Computed values

A two-dimensional crystal of Al₄InGaSe₆ was studied in PET-MAD-S 1.6 (machine-learned potential), where its mixing enthalpy ΔH_mix with respect to In₅GaSe₆ and Al₅GaSe₆ in the same 2D structure equals -1.468 meV/atom.

Within DFT (r2SCAN), a two-dimensional crystal of Al₃In₂GaSe₆ is found to have a mixing enthalpy ΔH_mix with respect to In₅GaSe₆ and Al₅GaSe₆ in the same 2D structure of -14.17 meV/atom.